Compound  Symmetry  Functional  Result
hexagonal Hf2Fe3Ir  P6_3/mmc, hexagonal  r²SCAN  states at the Fermi level 0.53 per eV per atom
orthorhombic CsCuO  Cmcm, orthorhombic  r²SCAN+rVV10  bulk modulus 24 GPa